First-principles data

Calculations on a Ga atom (bonded to 4 O at 1.80 to 1.89 Å) (the 3rd highest in coupling of 3 such) in a-GaZnO (Ga:Zn = 5:1) (quenched structure 7, no defects) with r2SCAN with semicore states (remark: such values missed their lab check; a learned potential made the glass) yield a quadrupole coupling C_Q of ⁷¹Ga of -17.5 MHz.